Simulation summary

SCAN run on 3R-CuGaO2 (remark: doubtful: it includes the strain energy of another functional's geometry) finished: formation energy = -1.54 eV atom⁻¹
r²SCAN run on Sc3Bi2Se (space group Immm) finished: formation energy = -1.15 eV atom⁻¹
r2SCAN+D4 run on Hg2Zn3S5 (space group R3m) finished: formation energy = -0.69 eV atom⁻¹
PBEsol run on BaCaAu4Si4 (space group Cmmm) finished: formation energy = -0.52 eV atom⁻¹
rev-vdW-DF2 run on SrCaMgS3 (space group C2/c) (remark: doubtful: it includes the strain energy of another functional's geometry) finished: formation energy = -2.00 eV atom⁻¹
optB88-vdW run on Ti2NbMg (space group P4/mmm) (remark: doubtful: it includes the strain energy of another functional's geometry) finished: formation energy = 0.07 eV atom⁻¹
RPA@r2SCAN run on Ti2AlSi (space group P4/mmm) finished: formation energy = -0.46 eV atom⁻¹
r2SCAN-L run on NiPtAs2 (space group P-3m1) finished: formation energy = -0.24 eV atom⁻¹